According to PBEsol, Sr2Cu3O4Br2 [I4/mmm] (+1% uniaxial strain along [001], other dimensions held) has a mean distance to the nearest neighbour of 2.276 Å, a shortest distance from Sr to its first shell of neighbours of 2.608 Å and a longest distance from Sr to its first shell of neighbours of 2.608 Å.
According to r²SCAN, Y3Pd4 [R-3, rhombohedral] (+4.5% uniaxial strain along [0001], other dimensions held) has a mean distance to the nearest neighbour of 2.873 Å, a shortest distance from Y to its first shell of neighbours of 2.860 Å and a longest distance from Y to its first shell of neighbours of 3.523 Å.
According to r2SCAN+D3(BJ), InGa7Se8 [P3m1, trigonal] (+2.4% shear strain between [1-100] and [0001]) has a mean distance to the nearest neighbour of 2.468 Å, a shortest distance from In to its first shell of neighbours of 2.591 Å and a longest distance from In to its first shell of neighbours of 2.606 Å.
According to PBE, a 2D slab of Hf4SSe7 has a mean distance to the nearest neighbour of 2.652 Å, a height between the outermost atoms of 3.223 Å, a lattice constant a of 3.760 Å, a lattice constant b of 13.01 Å and a mean distance from the Hf site to its 6 nearest neighbours of 2.672 Å.
At the PBE+D3(BJ) level, matlockite-type BiOI (+1.6% biaxial strain in the (001) plane, other dimensions held) shows a mean distance to the nearest neighbour of 2.712 Å, a shortest distance from I to its first shell of neighbours of 3.398 Å and a longest distance from I to its first shell of neighbours of 4.246 Å.
At the PBEsol level, cubic CoGe (+3.6% shear strain between [001] and [110]) shows a mean distance to the nearest neighbour of 2.360 Å, a shortest distance from Ge to its first shell of neighbours of 2.337 Å and a longest distance from Ge to its first shell of neighbours of 2.886 Å.
According to PBE, Ag2TaNbO6 [R3, rhombohedral] (on the lattice of Na2TaNbO6) has a mean distance to the nearest neighbour of 2.032 Å and a mean distance from the Ag site to its 6 nearest neighbours of 2.594 Å.
At the PBE level, Mn3Ir [P63/mmc] (+1.8% shear strain between [1-100] and [0001]) shows a mean distance to the nearest neighbour of 2.456 Å, a shortest distance from Ir to its first shell of neighbours of 2.548 Å and a longest distance from Ir to its first shell of neighbours of 2.586 Å.
According to PBEsol, a 2D slab of C (+2% uniaxial strain in its plane, at right angles to a shortest lattice vector) (remark: doubtful: the k-mesh, or the interpolation on it, may be too coarse) has a mean distance to the nearest neighbour of 1.425 Å, a shortest distance from C to its first shell of neighbours of 1.425 Å, a longest distance from C to its first shell of neighbours of 1.446 Å and a transverse strain in the plane of -0.404 %.
At the PBEsol level, HgSi4 [Ccce] (on the lattice of CuSi4) shows a mean distance to the nearest neighbour of 2.302 Å and a mean distance from the Hg site to its 8 nearest neighbours of 2.561 Å.
At the LDA level, WO2Cl [P4/mmm] (+1.6% biaxial strain in the (001) plane, other dimensions held) shows a mean distance to the nearest neighbour of 2.023 Å.
At the PBE level, a sheet of GaS shows a mean distance to the nearest neighbour of 2.358 Å, a height between the outermost atoms of 4.645 Å, a lattice constant a of 3.624 Å and a mean distance from the S site to its 3 nearest neighbours of 2.358 Å.